Within DFT-r2SCAN, CrAl3 (Pm-3m, cubic) is found to have an electronic DOS at the Fermi energy of 0.31 per eV per atom.
Within r2SCAN+rVV10, CsRuCl6 (R-3m, rhombohedral) is found to have a max. atomic-sphere spin moment m_s of 1.76 μB.